{"formula": "CH2C(O)CHC(CH)O adsorbed on the Mo (111) facet", "xc": "rev-vdW-DF2", "shortest adsorbate-to-substrate C–Mo bond distance [angstrom]": 2.23, "shortest adsorbate-to-substrate O–Mo bond distance [angstrom]": 2.01, "largest C-C bond length inside the adsorbate [angstrom]": 1.48, "d_C–O of the adsorbed species [angstrom]": 1.33}